DFT results

PBEsol ΔSCF on r²SCAN geometries predicts that the complex formed by Ge-site P and a Ge vacancy (PGe–VGe) in α-quartz germania (charge -1, atom: O with 1 P at 1.47 Å, 1.5 Å from the defect) (remark: such values missed their lab check) has an O 1s BE shift vs. pristine crystal of -2.01 eV.
r²SCAN+rVV10 gives one Cd atom on free-standing monolayer 1H-MoTe2 with one Te vacancy in the upper face (where it lands from above, in a periodic sheet of 62 atoms) a HOMO energy relative to the vacuum level on the atom's side of -4.85 eV and an ε_LUMO relative to E_vac on the atom's side of -4.02 eV.
HSE06 at r²SCAN's lattice predicts that the complex formed by an Al substitutional and a C self-interstitial (Al_C–C_i) in C (carbon) (space group Fd-3m, no. 227) (charge -2, Cs symmetry, local vibrational mode: the 3rd highest of 5 found about its light atoms, mostly of atoms other than the defect's C) (remark: the defect has a further local mode, which wasn't calculated) has an ω_harm of 1517 cm-1.
DFT (r2SCAN) gives Se-doped 3C-SiC (F-43m, 7.6×10²⁰ cm⁻³, 1.56% of C sites substituted) (neutral dopants in a periodic supercell, undoped r2SCAN lattice parameters, without SOC) (remark: not checked against measurements) a cell volume times rms matrix element of the dopant potential between conduction states separated by 1.44 Å⁻¹ and lying 0.00 eV from the band edge of 180 eV Å³.
r²SCAN with semicore states gives an O atom (bonded to 4 Zn at 1.93 to 2.12 Å) in amorphous ternary oxide containing gallium and zinc in a mole ratio of 1 to 5 (melt-quench model no. 5, without defects) (remark: such values missed their lab check; a learned potential made the glass) a ¹⁷O NMR quadrupolar coupling parameter C_Q of 2.08 MHz.
ωB97X-D3(BJ) gives gaseous SnBrCl3 a total dipole moment of 0.54 D.
PBEsol ΔSCF on r²SCAN+rVV10 geometries gives a C atom (bonded to 2 H and 2 C; one of 2 alike) of intact adsorbed 3-hexyne on uncovered (111) face of copper (0.67 nm⁻² coverage) (remark: not checked against measurements) a core-level C 1s binding-energy shift (relative to C bonded to 2 H and 2 C in gaseous hexyne, after adding the adsorbate-free surface's work function) of -1.72 eV.
HISS predicts that the complex formed by Si-site Ge and Si-site P (GeSi–PSi) in beta-silicon nitride (spin-polarized, total moment 0 μB at charge state +1 and 1 μB at charge state 0) (remark: one charge is never the lowest (negative U); such values missed their lab check) has a free-to-bound emission linewidth at 0 K (hole capture in charge state 0) of 0.72 eV.
LC-ωPBE-D3(BJ)/SMD//B3LYP-D4 predicts that the aqueous cleavage of the Sn-O bond of Sn(OH)3-OSn(OH)2CH3 (a cluster model of a tin-oxo resist) by F⁻ (3 additional explicit water molecules, 1 M etchant, alternative to the lowest pathway found, incoming group binds to the metal first) (remark: this method missed its lab check; the metal has fewer neighbors than in many solids, so may react far more easily than its film; the metal may hold too few waters; ωB97M-V's barriers on metals are below measured ones; forms with a further bridge, which can be much lower, were left out) has a Δ‡G at 25 °C (greatest increase from the reactants or any preceding local minimum) of 56.9 kJ/mol.
harmonic transition-state theory on RPBE//rev-vdW-DF2 predicts that the reaction SiH3N(CH3)2* → N(CH3)2* + SiH3* on Ru/Si-terminated CsCl-type RuSi(110) precovered with 2.1 tmm per nm² (0.97 nm² cell, tmm: trimethylenemethane) (remark: an adsorbed state may be short-lived; it may split as it lands; the layer rearranges into a higher form than its reference, and a lower one may exist; only an estimate, as no saddle converged; may be too fast, as any rise to the separated fragments isn't counted) has a 200 °C forward rate constant, log10(k/s⁻¹) of -9.8, a 300 °C forward rate constant, log10(k/s⁻¹) of -5.9 and a 400 °C forward rate constant, log10(k/s⁻¹) of -3.2.
RPBE//r²SCAN+rVV10 gives the etch step *AlCl + Cl2(g) → *AlCl-Cl + Cl (on 1 Al), where Cl is shared with Al (Cl2 splitting its Cl-Cl bond; once the site has reacted with 1 Cl2) on bare (10-10) surface of AlN (simulation cell of 0.93 nm²) (remark: not checked against measurements) a reactant adsorption energy (negative if bound) of -0.52 eV.
optB88-vdW//rev-vdW-DF2 predicts that the reaction SiH2I2* → SiHI2* + H* on Co/Si-terminated CoSi(100) precovered with 3.4 CO per nm² (1.17 nm² cell) (remark: not checked against measurements; an adsorbed state may be short-lived) has a reaction energy with each species adsorbed separately of 0.05 eV.
LAK on r²SCAN geometries predicts that an O atom (bonded to 3 In at 2.04 to 2.20 Å) in amorphous ternary oxide containing indium and zinc in a mole ratio of 5 to 1 (melt-quench model no. 5, without defects) (remark: such values missed their lab check; a learned potential made the glass) has a ¹⁷O NMR quadrupolar coupling parameter C_Q of 2.60 MHz.
DFT (r2SCAN) gives Al1 N1 Ti2 (space group P63/mmc, no. 194) (MAX phase, tensile loading along [10-10] under uniaxial-stress conditions) a lowest phonon frequency at 17.5% tensile strain (small-supercell wavevectors, translational modes excluded, negative if imaginary) of 2.11 THz.
ωB97M-V//ωB97X-D3(BJ) predicts that the gas-phase protolysis SiH(N(CH3)2)3 + CH3SH → SiH(N(CH3)2)2(SCH3) + HN(CH3)2 has an Eckart transmission coefficient for the highest-energy transition state at 100 °C of 1, an Eckart transmission coefficient for the highest-energy transition state at 200 °C of 1, an Eckart transmission coefficient for the highest-energy transition state at 300 °C of 1 and an Eckart transmission coefficient for the highest-energy transition state at 400 °C of 1.
rev-vdW-DF2 with spin-orbit coupling predicts that a GaS multilayer of 4 layers with stacking sequence AbbA, CaaC, AbbA, BaaB (stacking written from the bottom layer up, anion sites capitalized) (remark: not checked against measurements) has an average electrostatic potential at the atoms of layer 2 relative to those of layer 1 (layers numbered from the bottom) of 22.9 mV, an average electrostatic potential at the atoms of layer 3 relative to those of layer 2 (layers numbered from the bottom) of -16.0 mV and an average electrostatic potential at the atoms of layer 4 relative to those of layer 3 (layers numbered from the bottom) of -7.1 mV.
PBEsol on HSE06 geometries gives F on O's site next to interstitial H in cubic Y2O3 (space group Ia-3) (charge -1, spin 1/2, about C1 symmetry, nucleus: Y with 5 O at 2.20 to 2.34 Å and 1 F at 2.35 Å, with the most spin) a net spin within the atom's Voronoi cell of 0.191 electrons.
PBEsol ΔSCF on r²SCAN+rVV10 geometries gives an Al atom (in C5H13AlO; bonded to 2 C and O, and to O of the surface) of reacted AlMe2(OiPr) (turned into C5H14AlO2 (with OH from the slab, on Si)) on Si0.5Ge0.5(100) with all dimers as OH–Si–Ge–H, alternating in orientation along the row (0.82 nm⁻² coverage) (remark: its lab check passed, but had no case like this; one random arrangement of the alloy; its calibration, in a metal, may not carry over; other products may be lower) a BE(Al 2p3/2) relative to E_vac of the surface prior to adsorption (single-line experimental calibration) of 77.53 eV.
PBEsol with a finer k-mesh on r²SCAN+rVV10 geometries gives a polar Pca2_1 Hf0.5Zr0.5O2(001) slab between the (110) faces of two molybdenum electrodes shorted together (8 cation layers thick, ordered cation sublattice, bcc Mo matched to the film's in-plane cell, single-domain model with abrupt interfaces, polarization taken relative to cubic fluorite, Al-substituted first electrode plane at the top interface) (remark: not checked against measurements; an electrode reconstructed) a Eup − E_down per unit area of 0.39 J/m^2.
HSE06+rVV10 on r²SCAN+rVV10 geometries predicts that one Re atom on a free-standing 1H-MoSe2 monolayer with an Se tetravacancy, two adjacent sites vacant in both the top and bottom faces (adsorption minimum, periodically repeated 77-atom sheet) has a HOMO energy relative to the vacuum level on the atom's side of -5.58 eV and an ε_LUMO relative to E_vac on the atom's side of -4.63 eV.
DFT (PBEsol) predicts that the band of the Si-O stretch of O bonded to B and Si (mixed with the bend of OH bonded to Si; motion of the slab's own bonds; one mode per cell) at the reacting site after the step O-H* + BCl3 → O-BCl2* + HCl on hydroxylated α-cristobalite SiO2(101) (single silanols, 4.9 OH/nm²) (in-plane cell area of 1.6 nm²) (remark: the product may have lower forms) has a mean bond distance of the stretching bonds of 1.646 angstrom.
ωB97M-V//ωB97X-D3(BJ) gives Al(N(CH3)2)3 + CH3 → Al(CH3NCH2)(N(CH3)2)2 + CH4 in the gas phase (remark: this method missed its lab check on activation energies) a doublet TS enthalpy relative to isolated reactants (T = 298 K) of 34.0 kJ/mol.
HSE06 on r²SCAN geometries predicts that an O atom (bonded to 3 Ga; 2.70 Å from the defect) at interstitial H (charge -1; as H on metal; nearest metals Ga at 1.6 Å, Zn at 1.8 Å, Ga at 3.0 Å, Ga at 3.1 Å and Ga at 3.2 Å) in amorphous ternary oxide containing gallium and zinc in a mole ratio of 2 to 1 (remark: such values missed their lab check; a learned potential made the glass; usually not the lowest form at this charge; includes a lasting rearrangement of the glass) has a ¹⁷O NMR quadrupolar coupling parameter C_Q of 7.02 MHz.
r²SCAN molecular dynamics predicts that one impact of a neutral 35 eV Ar atom on GaN(0001) with 0.75 ML Cl (three per four top-layer Ga atoms) (0° incidence, aimed 0.1 Å from the midpoint of the widest opening between the uppermost atoms, line of flight 0.89 Å from a Ga atom lying 0.1 Å beneath the top and 0.96 Å from a N atom lying 0.7 Å beneath the top, T_slab = 0 K) (remark: not checked against measurements; one trajectory, not a mean) has an outgoing kinetic energy of the scattered argon projectile of 2.59 eV, an E_f/Ei of the scattered Ar of 7.4 %, an Ar reflection angle (from the surface normal) of 18 deg and a scattering angle of reflected Ar relative to the incident direction of 162 deg.